Simulation summary

## monoclinic HfO2 (P21/c, monoclinic), substitutional C on the O site neighboring substitutional La on the Hf site, lowest formation energy configuration for each q
r2SCAN results
remark: not checked against measurements
defect relaxation volume in charge state -2 at E_F = E_VBM: 21.8 Å³
relaxation volume in charge state -2 with the Fermi level at the conduction band minimum: 20.0 Å³

## sapphire (Al2O3), substitutional Y on the Al site neighboring substitutional Y on the Al site, lowest formation energy configuration for each q
HSE06 results
remark: not checked against measurements
relaxation volume in charge state 0: 25.5 Å³
rate of change of formation energy with (001) in-plane biaxial tensile strain at charge 0: -855 meV/%
strain sensitivity of the defect formation energy under [100] uniaxial tensile stress, signed minimum over orientations (q = 0): -314 meV/%
dE_f/dε for uniaxial stress ∥ [100] (ε > 0 in tension, q = 0, max. over orientations): -293 meV/%

## zincblende SiC, Fe interstitial, in the energetically most favorable arrangement on its migration route
HSE06 results
remark: not checked against measurements
defect relaxation volume in charge state +2 at E_F = E_VBM: 5.8 Å³
relaxation volume in charge state +2 with the Fermi level at the conduction band minimum: 4.9 Å³